## ZrPtGe2 [P4/nmm]
r²SCAN+rVV10 results
volume per atom: 17.2 A^3/atom